First-principles data

Within transition-state theory on rev-vdW-DF2//r²SCAN+rVV10, the reaction Br* + H* → HBr(g) (recombinative desorption) at an adatom and the nearest rest atom (Si-Br and Ge-H) on otherwise clean Si(111)-2×2 with adatoms (1.54 nm² cell) (remark: r2SCAN+rVV10 missed its lab check on barriers; the products lie above the transition state; the saddle may be that of another motion) is found to have a decadic logarithm of the kinetic constant for passing over the barrier, k in s⁻¹, at 400 °C of 1.6, a decadic logarithm of the kinetic constant for passing over the barrier, k in s⁻¹, at 600 °C of 4.3, a decadic logarithm of the kinetic constant for passing over the barrier, k in s⁻¹, at 800 °C of 6.0 and a decadic logarithm of the kinetic constant for passing over the barrier, k in s⁻¹, at 1000 °C of 7.2. The etch step (*Si)(*SiH)2SiF + HF(g) + NH3(g) → (*Si)(*SiH)SiF2 + *SiH2 + NH3(g) (HF breaking the Si-Si chain bond, with NH3 as the proton's relay) on Si(110) with a single hydrogen atom chemisorbed on each first-layer silicon atom (1.25 nm² cell) was studied in transition-state theory on r²SCAN+rVV10 (remark: this method missed its lab check on barriers), where its log10 of the elementary-step rate constant in s⁻¹ from the adsorbed state at T = 25 °C equals -8.6, its log10 of the elementary-step rate constant in s⁻¹ from the adsorbed state at T = 250 °C equals 0.1 and its log10 of the elementary-step rate constant in s⁻¹ from the adsorbed state at T = 600 °C equals 4.8. Within transition-state theory on rev-vdW-DF2//r²SCAN+rVV10, the reaction O-GaEt2* + H2O + H2O → O-GaEt(OH)* + C2H6 + H2O (co-reactant's ligand exchange; following O-H* + GaEt3 → O-GaEt2* + C2H6; the grafted Ga is bonded to one O and one OH of the surface) on α-cristobalite SiO2(101) with 4.9 Q3 silanols (single Si-OH) per nm² (1.63 nm² cell) (remark: r2SCAN+rVV10 missed its lab check on barriers) is found to have a log10 k_ads→TS (k in s⁻¹) at 100 °C of 0.5, a log10 k_ads→TS (k in s⁻¹) at 200 °C of 3.0, a log10 k_ads→TS (k in s⁻¹) at 300 °C of 4.6 and a log10 k_ads→TS (k in s⁻¹) at 400 °C of 5.7.